DFT results

DFT-r2SCAN run on ordered Pb₃Mg₂Se₂Te₀.₅S₂.₅ [Pm, no. 6] finished: density ρ = 6.421 g/cc, average distance from each atom to its closest neighbor = 2.815 Å, lattice parameter a = 7.212 Å, cell length b = 4.084 Å, length of lattice vector c = 17.26 Å, β (conventional cell) = 98.46 deg
DFT-r2SCAN run on CaScAg₂Ge₂ [P3̄m1, no. 164] finished: atomic volume = 20.6 Å^3/atom
DFT-r2SCAN run on PrAg₇O₁₂ [Im3̄, no. 204], +1.5% uniaxial strain along [110] finished: near-Fermi-level density of states (DOS, window half-width ≈ 0.4 eV) = 0.313 states/eV per atom, strain-induced change in total energy = 1.049 meV/atom, σ (uniaxial, tension positive) = 1.932 GPa
DFT-r2SCAN run on Sr₂HfBiO₆ [P1̄, no. 2] finished: near-Fermi-level density of states (DOS, window half-width ≈ 0.2 eV) = 0.268 states/eV per atom
CHGNet 0.3.0 (machine-learned potential) run on ordered Ga₀.₂Al₀.₈P₀.₄Sb₀.₅As₀.₁ [C2, no. 5], +1% biaxial strain in the (001) plane finished: strain-induced change in total energy = 0.777 meV/atom, mean biaxial stress (tension positive) = 0.439 GPa
r²SCAN+D3(BJ) run on Sr₂TiRuO₆ [I4/mmm, no. 139] finished: calculated band-gap energy = 0.00 eV
DFT-PBEsol run on Sn3Si6C [Imm2], -0.5% biaxial strain in the (001) plane finished: strain-induced change in total energy = 0.487 meV/atom, mean biaxial stress (tension positive) = -0.664 GPa
rev-vdW-DF2 run on FeGe₂F₆ [P1̄, no. 2], -2% biaxial strain in the (001) plane finished: maximum spin magnetic moment on a single atom = 3.645 μ_B, strain-induced change in total energy = 2.225 meV/atom, mean biaxial stress (tension positive) = -0.843 GPa